Task: estimate the DD-r²SCAN result for vanadium replacing hafnium in monoclinic HfO2 (P2_1/c, monoclinic) (N↑ − N↓ equivalent to 1 μB at q = +2 and 0 μB at q = +1) (remark: the same atoms are lower as another defect; such values missed their lab check).
Answer: effective phonon energy ħΩ in charge state +2, along the +2/+1 configuration coordinate 28 meV, reorganization energy in charge state +1, from the optimized geometry of charge state +2 1.36 eV, Huang–Rhys factor for lattice relaxation after the charge-state change +2 → +1, evaluated in charge state +1 39, effective phonon energy ħΩ in charge state +1, along the +2/+1 configuration coordinate 31 meV and photoluminescence linewidth at 0 K for recombination of a conduction-band electron with the defect in charge state +2 0.55 eV

Task: estimate the ωB97M-V//r²SCAN+rVV10 result for HF on AlN(0001) with the top Al atoms 75% NH2- and 25% NH3-covered (not dissociated, surface concentration 1.00E14 cm-2) (remark: not checked against measurements; the slab has an unscreened polarization field; at best metastable, as a reacted form is lower in r2SCAN+rVV10).
Answer: Ead (negative values indicate attraction to the surface) -0.34 eV

Q: What does transition-state theory on optB88-vdW//r²SCAN+rVV10 give for dichlorobis(cyclopentadienyl)hafnium adsorbed on O-terminated TiN(111) with 1 ML O on the sites of the next N layer and H on 1/3 of the O atoms (10 Pa gas pressure, 0.93 nm² cell) (remark: not checked against measurements)?
A: The log₁₀ of the equilibrium fractional surface coverage of the undissociated molecule at 250 °C, reactions excluded is -3.6.

Task: estimate the GGA-PBEsol result for LuNi4B (P6/mmm) (r2SCAN structure).
Answer: (ρ₀λ)_a, constant mean free path 22.1 ×10⁻¹⁶ Ω m², ρ₀λ product along c (constant mean free path approximation) 9.03 ×10⁻¹⁶ Ω m² and resistivity-mean free path product ρλ in the constant-λ approximation (from the orientationally averaged conductivity) 14.9 ×10⁻¹⁶ Ω m²

Q: What does rev-vdW-DF2//r²SCAN+rVV10 give for adsorbed SF6 on a hydroxylated wurtzite ZnO(10-10) slab with 3.0 terminal OH, 3.0 bridging OH and 3.0 H2O per square nanometre (not dissociated, surface concentration 0.75E14 cm-2) (remark: not checked against measurements)?
A: The Ead (negative values indicate attraction to the surface) is -0.22 eV.

Q: What does transition-state theory on r²SCAN+rVV10 give for the reaction OH* + aniline → NHPh* + H2O on α-cristobalite SiO2(101) with 4.9 single silanols per nm² (1.63 nm² cell, gas at 10 Pa) (remark: this method missed its lab check on sticking probabilities)?
A: The base-10 logarithm of the per-site net rate in s⁻¹ at 150 °C, assuming no competing reactions is -11.9, the base-10 logarithm of the per-site net rate in s⁻¹ at 250 °C, assuming no competing reactions is -9.9, the base-10 logarithm of the per-site net rate in s⁻¹ at 350 °C, assuming no competing reactions is -8.5 and the base-10 logarithm of the per-site net rate in s⁻¹ at 450 °C, assuming no competing reactions is -7.5.

Task: estimate the r²SCAN+rVV10 result for non-polar orthorhombic (Pbcn) Hf0.5Zr0.5O2 with Ta on 6.25% of the cation sites and N on 3.12% of the anion sites (stress-free, one quasi-random Hf15Zr15Ta2O62N2 cell) (remark: not checked against measurements).
Answer: energy relative to the polar o-phase (Pca2_1) 75.1 meV per formula unit

Task: estimate the transition-state theory on r²SCAN+rVV10 result for tricarbonyl(cycloheptatriene)molybdenum adsorbed on a-Si3N4 slab terminated by NH2 (4.3 nm⁻²) and NH (4.3 nm⁻²) (10 Pa gas pressure, 1.16 nm² cell) (remark: not checked against measurements; one patch of a glass that a learned potential made; the slab has a lower form).
Answer: log₁₀ of the equilibrium fractional surface coverage of the undissociated molecule at 250 °C, reactions excluded -5.8

Task: estimate the r²SCAN ΔSCF result for an O atom (bonded to 1 Al at 1.87 Å and 2 Hf at 2.10 to 2.11 Å; bonded to the added Al; 2.0 Å into the amorphous HfO2 from the electrode's outer plane) at Al on Ti's site (in the electrode's outer plane) in a stack of amorphous HfO2 between Ti3AlC(001) electrodes (remark: atoms' shifts narrowly missed their lab check; one small model of the interface; the stack's own moments are left out; the shift's zero is unsure by a few tenths of an eV).
Answer: O 1s CLS vs. the mean BE 3–5.5 Å from the metal in defect-free a-HfO2 -0.01 eV

Q: What does PBEsol ΔSCF on HSE06 geometries give for the mean line of the regular Ga atoms inside the amorphous InGaZnO4 in a stack of a-Al2O3 on a-InGaZnO4 (remark: one small model of the interface)?
A: The ΔEB(Ga 2p) relative to GaCl3(g) (solid from E_VBM of a-InGaZnO4, gas from E_vac) is -10.10 eV.

Task: estimate the LC-ωPBE-D3(BJ)/SMD//B3LYP-D4 result for the aqueous oxidation of the Ge-Si bond of Ge(GeH3)2(OH)-SiH3 (a cluster model of SiGe) by peracetic acid (3 further explicit waters, etchant at 1 mol/L, multistep oxidation) (remark: this method missed its lab check; the vibrations don't confirm a saddle; ωB97M-V's barriers for Ge and SiGe are far above those from measured etch rates).
Answer: Gibbs energy of activation at 25 °C taken as the largest increase from the reactants or any preceding minimum 87.3 kJ/mol and log10 of the pseudo-first-order Eyring rate constant per bond in s⁻¹ at 25 °C and 1 mol/L etchant -2.5

Q: What does GGA-PBEsol give for HfO2 in the polar orthorhombic Pca2_1 structure with La replacing 3.12% and Al replacing 3.12% of the cations, charge-balanced by vacancies on 1.56% of the O sites (zero external stress, random alloy modelled by one Hf30LaAlO63 SQS) (remark: not checked against measurements)?
A: The mean optical dielectric constant is 5.10.

Q: What does HSE06 hybrid DFT give for the As_i defect in Ge-I (at the lowest point of the migration energy curve) (remark: a rival form or path lies close; the same calculation in r2SCAN missed its lab check)?
A: The algebraically smallest eigenvalue of Pij, the elastic dipole tensor, in the 0 charge state (positive if the crystal expands) is 7.4 eV, the middle principal value of the elastic dipole tensor Pij at q = 0 (positive = expands the crystal) is 10.3 eV and the P1 in the 0 charge state (elastic dipole principal values ordered P1 ≥ P2 ≥ P3, positive for dilatation of the crystal) is 20.3 eV.

Q: What does scalar-relativistic MP2 give for a free pair of neutral chromium and krypton atoms (lowest state found, referenced to the free atoms) (remark: not checked against measurements)?
A: The pair interaction energy at an interatomic distance of 0.4 Å is 2789.5 eV, the pair interaction energy at an interatomic distance of 0.45 Å is 1965.4 eV, the pair interaction energy at an interatomic distance of 0.5 Å is 1433.9 eV, the pair interaction energy at an interatomic distance of 0.6 Å is 824.4 eV, the pair interaction energy at an interatomic distance of 0.7 Å is 498.7 eV and the pair interaction energy at an interatomic distance of 0.8 Å is 307.3 eV.

Task: estimate the r²SCAN-D4 on a saddle from the learned potential OrbMol-v2 result for the gas-phase insertion MoO2I2 + SiH2 → MoO2(SiH2I)I (remark: not checked against measurements; DFT didn't confirm this saddle).
Answer: electronic energy of the transition state for step 2 of 2 on the singlet pathway relative to the separated reactants -192.2 kJ/mol

Q: What does ωB97M-V/SMD//B3LYP-D4 give for the third transition state in the aqueous oxidation of the Ga-Sb bond of GaCl2(H2O)-SbH2 (a cluster model of GaSb) by Br2 (3 further explicit waters, etchant at 1 mol/L, multistep oxidation; at this point: Ga-Sb breaks)?
A: The WBI of the Ga–Sb bond to the leaving group is 0.38, the IAO atomic charge at the Ga centre is 0.94 e and the leaving-antimony IAO charge is 0.69 e.

Task: estimate the GGA-PBEsol result for 4-atom W cluster on the Rh(111) surface (most stable cluster geometry obtained, surface reaction not included) (remark: the same calculation in r2SCAN+rVV10 missed its lab check).
Answer: −E_form per atom of the adsorbed cluster, relative to isolated adatoms (positive = stable) 0.36 eV, adatom detachment energy (one atom, final state an isolated adatom) 0.61 eV, formation energy per atom with respect to bulk metal 1.52 eV, average binding energy per atom of the supported cluster, free-atom reference (positive = bound) 7.62 eV and fragmentation energy, N → 2 + 2 atoms, both fragments adsorbed 1.90 eV

Q: What does HSE06 on r²SCAN geometries give for an O atom (bonded to 2 In and 2 Zn; to 2 In and 1 Zn without the defect; 3.13 Å from the defect) at an O vacancy holding one H (charge +1; as H on metal; the missing O was bonded to 2 In and 2 Zn; nearest metals In at 1.9 Å, Zn at 1.9 Å, In at 2.4 Å, Zn at 2.4 Å and Zn at 3.7 Å) in amorphous In-Ga-Zn-O (In:Ga:Zn = 2:1:3) (remark: such values missed their lab check; a learned potential made the glass; the sign means little, as η is near 1)?
A: The oxygen-17 quadrupolar coupling C_Q is 3.44 MHz.

Task: estimate the r2SCAN meta-GGA result for W (Im-3m, cubic) ([221] tensile deformation with full transverse and shear relaxation).
Answer: ε_trans (⊥ load, ⊥ [1-10]) at ε_axial = +1% -0.3 %, ε_trans (⊥ load, ⊥ [1-10]) at ε_axial = +2.5% -0.6 %, ε_trans (⊥ load, ⊥ [1-10]) at ε_axial = +5% -1.3 %, ε_trans (⊥ load, ⊥ [1-10]) at ε_axial = +7.5% -2.0 %, ε_trans (⊥ load, ⊥ [1-10]) at ε_axial = +10% -2.9 % and ε_trans (⊥ load, ⊥ [1-10]) at ε_axial = +12.5% -3.7 %

Q: What does r²SCAN+rVV10 give for Ta single atom + V_Se(top) in free-standing InSe monolayer (at its adsorption site for approach from above) (remark: this method missed its lab check)?
A: The z − z_mid, with z_mid the mid-plane of the sheet is 3.04 Å.

Q: What does transition-state theory on HSE06-D3(BJ)//r²SCAN+rVV10 give for the reaction N (adatom) + As (top layer) → N (top layer) + As (adatom) (an adatom's exchange into the top layer) on clean Si(001)-2×1 whose outermost atomic layer is As (lateral cell area of 2.36 nm²) (remark: not checked against measurements)?
A: The log10 k (s⁻¹) for barrier crossing starting from an intermediate, 400 °C is 7.5, the log10 k (s⁻¹) for barrier crossing starting from an intermediate, 600 °C is 8.7, the log10 k (s⁻¹) for barrier crossing starting from an intermediate, 800 °C is 9.4 and the log10 k (s⁻¹) for barrier crossing starting from an intermediate, 1000 °C is 9.9.

Task: estimate the HSE06 hybrid DFT result for Pd3B (Pnma, orthorhombic) (r2SCAN cell and atomic positions, with b > a > c).
Answer: (ρ₀λ)_a, constant mean free path 18.3 ×10⁻¹⁶ Ω m², ρλ along the b axis at constant λ 11.5 ×10⁻¹⁶ Ω m², ρ₀λ product along c (constant mean free path approximation) 11.4 ×10⁻¹⁶ Ω m² and resistivity-mean free path product ρλ in the constant-λ approximation (from the orientationally averaged conductivity) 13.1 ×10⁻¹⁶ Ω m²

Q: What does PBE0-D3(BJ)//ωB97X-D3(BJ) give for the gas-phase dissociative electron attachment e⁻ + n-C3F7 → C2F5⁻ + CF2 (parent molecule: heptafluoropropyl radical) (remark: not checked against measurements)?
A: The minimum energy thermochemically required for the reaction at 0 K is 0.80 eV.

Task: estimate the PBE0-D3(BJ)//ωB97X-D3(BJ) result for the gas-phase fragmentation of Si(NH2) into atomic silicon and NH2 (remark: not checked against measurements).
Answer: bond dissociation energy at 0 K 4.34 eV

Task: estimate the PBE0-D3(BJ)/SMD//B3LYP-D4 result for the aqueous cleavage of the Si-N bond of Si(NHSiH3)2(OH)-NHSiH3 (a cluster model of silicon nitride) by F⁻ (3 further explicit waters, etchant at 1 mol/L, associative path) (remark: this method missed its lab check).
Answer: Gibbs free energy of the reactant complex relative to the separated reactants at 25 °C 21.5 kJ/mol, free energy of the Si–F bond-forming transition state TS1 relative to the isolated reactants at 25 °C 53.4 kJ/mol, Gibbs energy change from the separated reactants to the first intermediate (adduct) at 25 °C 36.1 kJ/mol, Gibbs energy ΔG of the 2nd intermediate (addition complex) relative to the infinitely separated reactants at 25 °C 69.1 kJ/mol and ΔGPC relative to isolated reactants (T = 25 °C) 6.9 kJ/mol

Q: What does HSE06 on r²SCAN geometries give for a Ga atom (bonded to 5 O at 1.83 to 2.25 Å) in amorphous In-Ga-Zn-O (In:Ga:Zn = 2:1:1) (quenched sample no. 6, free of defects) (remark: such values missed their lab check; a learned potential made the glass)?
A: The ⁷¹Ga quadrupole coupling constant (C_Q) is 22.2 MHz.

Task: estimate the HSE06 on r²SCAN geometries result for a Zn atom (bonded to 4 O; 3.93 Å from the defect) at an O vacancy (charge 0; the missing O was bonded to 1 In and 3 Zn; nearest metals In at 1.5 Å, Zn at 2.0 Å, Zn at 2.1 Å, Zn at 2.2 Å and Ga at 3.9 Å) in InGaZnO4 (amorphous) (remark: such values missed their lab check; a learned potential made the glass).
Answer: electric quadrupole interaction constant C_Q(⁶⁷Zn) 15.2 MHz

Q: What does scalar-relativistic r²SCAN give for a free pair of neutral carbon and vanadium atoms (lowest electronic state found, head-on collision, vs. center-of-mass energy) (remark: not checked against measurements; r2SCAN's free V atom has a configuration that isn't the lowest in CCSD(T))?
A: The r_min at 1 eV is 1.214 Å, the r_min at 3 eV is 1.164 Å, the r_min at 10 eV is 1.053 Å, the r_min at 30 eV is 0.900 Å, the r_min at 100 eV is 0.704 Å and the r_min at 300 eV is 0.522 Å.

Q: What does transition-state theory on RPBE//r²SCAN+rVV10 give for the reaction Ge2H6(g) → GeH3* + GeH3* (dissociative adsorption; the two halves go to facing atoms of two dimer rows) at whichever two nearby dimer atoms give the lowest path (bare Ge and bare Ge) on clean Si(001)-2×1 whose outermost atomic layer is Ge (lateral cell area of 2.36 nm²) (remark: r2SCAN+rVV10 missed its lab check on barriers)?
A: The log10 of the number of barrier crossings per second per free site from the gas at 1 Torr, 400 °C is -6.5, the log10 of the number of barrier crossings per second per free site from the gas at 1 Torr, 600 °C is -4.6, the log10 of the number of barrier crossings per second per free site from the gas at 1 Torr, 800 °C is -3.4 and the log10 of the number of barrier crossings per second per free site from the gas at 1 Torr, 1000 °C is -2.5.

Q: What does r²SCAN+rVV10//rev-vdW-DF2 give for the reaction AlH2I* → AlH2* + I* on Al-terminated γ-TiAl(110) (remark: this method puts whole depositions too far uphill; a bond is so stretched that an adsorbate may be little more than its pieces; the slab's lower magnetic state isn't used)?
A: The reaction energy for separately adsorbed reactants and products is 0.41 eV.

Task: estimate the GGA-PBEsol result for the band of the rock of CH3 bonded to Si (mixed with the antisymmetric Si-C stretch of CH3 bonded to Si; the 3rd highest in wavenumber of 3 such; 2 modes per cell) at the reacting site after the step O-H* + SiMe3(NMe2) → O-SiMe3* + HNMe2 on hydroxylated monoclinic ZrO2(-111), with 4.5 bridging OH per nm² (1.3 nm² cell) (remark: such values missed their lab check in r2SCAN+rVV10; the product may have lower forms).
Answer: intensity-weighted centroid of the harmonic frequencies 657 1/cm

Q: What does PBEsol (partly with r²SCAN force constants) + T-matrix and Boltzmann transport give for the Mo_B defect in BN (F-43m, cubic) (1 × 10^20 defects per cm^3, each with charge +1 and 2 unpaired electrons, no phonon scattering by free carriers) (remark: the same calculation in r2SCAN missed its lab check on dopants that give free carriers; the defect's scattering is probably a little low; leaves out scattering by the defect's spin or reorientation; from a small supercell, whose images affect the defect strongly)?
A: The LTC at room temperature with the defect modelled solely by changes in interatomic force constants is 365 W m-1 K-1.